First-principles data

## FePd₆V₂ (Fmmm, #69)
r2SCAN meta-GGA results
elastic shear modulus: 72.2 GPa
elastic modulus (E): 190 GPa
Poisson's ratio ν: 0.32
crystal density: 10.2 g/cc
bulk modulus: 173 GPa
universal anisotropy factor A_U: 1.0